DFT results

| compound | space group | system | method | remark | enthalpy of formation [eV/atom] |
|---|---|---|---|---|---|
| BAl3Sb2As2 | Amm2 | - | MS2 | doubtful: it includes the strain energy of another functional's geometry | -0.10 |
| NiPdGe2 | Pmn21 | - | PBE | - | -0.34 |
| Hf2ZrSn3N8 | C2/m | - | LDA | doubtful: it includes the strain energy of another functional's geometry | -0.98 |
| GdInO3 | C2/m | - | PBE | - | -2.44 |
| HfZrTiSe6 | P3m1 | - | PBE+D3(BJ) | - | -1.25 |
| Pd6SiGe2 | P3 | - | SCAN | doubtful: it includes the strain energy of another functional's geometry | -0.64 |
| CoNiGeSi | P21 | - | SevenNet-0 (machine-learned potential) | - | -0.38 |
| Al3B5N8 | Cm | - | PET-OMat-S (machine-learned potential) | - | -1.00 |
| BiSbS2Br2 | Pmn21 | - | PBE+D4 | doubtful: it includes the strain energy of another functional's geometry | -0.69 |
| NbVAs4 | Cm | - | PET-OMat-S (machine-learned potential) | - | -0.41 |
| LaZn3PbSi | P63/mmc | - | revTPSS | doubtful: it includes the strain energy of another functional's geometry | -0.04 |
| ZrSn2GeO8 | I-4 | - | PBEsol | - | -2.14 |
| KLiTa2O6 | R3 | - | r²SCAN+rVV10 | doubtful: it includes the strain energy of another functional's geometry | -2.95 |
| MoSiC2 | R3m | - | PBE | - | 0.25 |
| β1-NiZn | P4/mmm | - | PET-OMat-S (machine-learned potential) | - | -0.25 |
| LaLuY2N3F3 | Pm | - | PBE | - | -2.49 |
| Be2CdZnTe3Se | Cm | - | PET-OMat-S (machine-learned potential) | - | -0.47 |
| Ga4AlP5 | R3m | - | PBEsol | doubtful: it includes the strain energy of another functional's geometry | -0.46 |
| SrSnSe2 | R-3m | - | LAK | doubtful: it includes the strain energy of another functional's geometry | -1.26 |
| Na2Ge2Se5 | Cmcm | - | PET-MAD-S 1.6 (machine-learned potential) | - | -0.71 |
| In2SiGeO7 | Cm | - | MACE-MPA-0 (machine-learned potential) | - | -2.10 |
| TiPt2S2Se4 | Cm | nanosheet, layer count 1 | PBE+D3(BJ) | - | -0.51 |
| HfTaNbN3 | Cm | - | r2SCAN | doubtful: it includes the strain energy of another functional's geometry | -1.46 |
| VSn4S10 | C2/m | - | r2SCAN | doubtful: it includes the strain energy of another functional's geometry | -0.57 |